DFT results

thermal ALD of Cu on Cu(111) from Cu(dmap)2, then SiH4, doses: 10 Pa for 2 s then 100 Pa for 10 s, with 5 s purges, dmap: 1-dimethylamino-2-propoxide
functional: a mean-field microkinetic model on RPBE//rev-vdW-DF2 (worse than guessing on published processes)
remark: this model missed its lab check; depends on steps whose barriers are unknown; the precursor already loosens a ligand as it lands; the model has no sink for the precursor's carbon, so any that stays limits growth; no growth of Cu, with solid Cu15Si4 favoured; that may be false, as this functional puts deposition too far uphill
net growth per cycle (GPC) of Cu at 200 °C: 0.00 atoms/nm²